First-principles data

[DFT (r2SCAN)] amorphous-phase InGaZnO4, Zn atom (bonded to 4 O; 1.66 Å from the defect) at an O vacancy (charge 0; the missing O was bonded to 1 In and 3 Zn; nearest metals Zn at 1.7 Å, Zn at 1.9 Å, In at 2.0 Å, Zn at 2.5 Å and Ga at 3.5 Å) (remark: not checked against measurements; a learned potential made the glass; it may ionize in a larger cell; with the core hole its sign may differ): initial-state ΔBE(Zn 1s) vs. the Zn mean in the defect-free film = 0.58 eV, initial-state contribution to the Zn 1s binding energy shift, referenced to the same atom with no defect present = 0.52 eV